binary-encounter-Bethe (BEB) theory on Hartree-Fock orbitals with an ωB97M-V threshold gives gaseous Sb(OMe)2 (name: dimethoxoantimony) (remark: not checked against measurements) a total electron-impact ionization cross section at 50 eV of 11.7 Å², a total electron-impact ionization cross section at 70 eV of 12.5 Å², a total electron-impact ionization cross section at 100 eV of 12.3 Å², a total electron-impact ionization cross section at 200 eV of 9.87 Å², a total electron-impact ionization cross section at 500 eV of 5.86 Å² and a total electron-impact ionization cross section at 1000 eV of 3.57 Å².